First-principles data

second transition state in the aqueous cleavage of the Ge-Ge bond of Ge(OH)3-GeH3 (a cluster model of germanium) by acid hydrolysis with H3O⁺, 3 further explicit waters, etchant at 1 mol/L, associative path; at this point: Ge-Ge breaks and 2 H transfers | B3LYP-D4/C-PCM | Ge–Ge distance to the leaving group 3.498 angstrom | modulus of the imaginary frequency ωi 76 cm-1
second transition state in the aqueous oxidation of the Ge-Ge bond of Ge(OGeH3)(GeH3)2-GeH3 (a cluster model of germanium under its native oxide) by peracetic acid, 3 further explicit waters, etchant at 1 mol/L, multistep oxidation; at this point: Ge-O forms, Ge-Ge breaks, O-O breaks and H transfer | B3LYP-D4/C-PCM | Ge–Ge distance to the leaving group 2.587 angstrom | modulus of the imaginary frequency ωi 507 cm-1
second transition state in the aqueous cleavage of the Ge-Ge bond of Ge(OGeH3)(GeH3)2-GeH3 (a cluster model of germanium under its native oxide) by F⁻, 3 further explicit waters, etchant at 1 mol/L, direct path with no adduct; at this point: Ge-O forms and H transfer | B3LYP-D4/C-PCM | Ge–Ge distance to the leaving group 4.379 angstrom | modulus of the imaginary frequency ωi 1404 cm-1 | forming Ge–O bond distance 2.072 angstrom | attack angle relative to the bond to the leaving group 40 degrees
transition state in the aqueous oxidation of the Ge-Ge bond of GeH3-GeH3 (a cluster model of germanium) by H2O2 with F⁻, 3 further explicit waters, etchant at 1 mol/L, its parts already together, one-step oxidation; at this point: 2 Ge-O bonds form, Ge-Ge breaks, O-O breaks and H transfer | B3LYP-D4/C-PCM | Ge–Ge distance to the leaving group 2.547 angstrom | modulus of the imaginary frequency ωi 533 cm-1 | forming Ge–O bond distance 2.306 angstrom | attack angle relative to the bond to the leaving group 56 degrees
the transition state in the aqueous oxidation of the Ge-Ge bond of GeH3-GeH3 (a cluster model of germanium) by H2O2, 3 further explicit waters, etchant at 1 mol/L, one-step oxidation; at this point: 2 Ge-O bonds form, Ge-Ge breaks and O-O breaks | B3LYP-D4/C-PCM | Ge–Ge distance to the leaving group 2.537 angstrom | modulus of the imaginary frequency ωi 497 cm-1 | forming Ge–O bond distance 2.409 angstrom | attack angle relative to the bond to the leaving group 55 degrees
third transition state in the aqueous cleavage of the Ge-Ge bond of Ge(GeH3)(OH)F-GeH3 (a cluster model of germanium) by OH⁻, 3 further explicit waters, etchant at 1 mol/L, associative path; at this point: H transfer | B3LYP-D4/C-PCM | Ge–Ge distance to the leaving group 4.115 angstrom | modulus of the imaginary frequency ωi 1406 cm-1
transition state in the aqueous oxidation of the Ge-Ge bond of GeH2(GeH3)-GeH3 (a cluster model of germanium) by HO2⁻, 1 further explicit water, etchant at 1 mol/L, one-step oxidation; at this point: 2 Ge-O bonds form, Ge-Ge breaks and O-O breaks | B3LYP-D4/C-PCM | Ge–Ge distance to the leaving group 2.573 angstrom | modulus of the imaginary frequency ωi 474 cm-1 | forming Ge–O bond distance 2.098 angstrom | attack angle relative to the bond to the leaving group 58 degrees
first intermediate in the aqueous cleavage of the Ge-Ge bond of Ge(OH)2F-GeH3 (a cluster model of germanium) by water, 3 further explicit waters, in pure water, associative path; at this point: adduct | B3LYP-D4/C-PCM | Ge–Ge distance to the leaving group 2.438 angstrom